## CH3CH2OH* dissociation to CH3CH2O* + H* on C2H5/Ru(0001) with 4.9 C2H5 species/nm², 1.02 nm² of surface per periodic cell
RPBE//rev-vdW-DF2 results
remark: the layer has a lower arrangement that the search missed; the layer rearranges into a lower form than its reference; the search may have missed a lower arrangement of the layer; any barrier to entering the layer is left out
energy of the activated complex relative to the reactant in the gas phase: 1.05 eV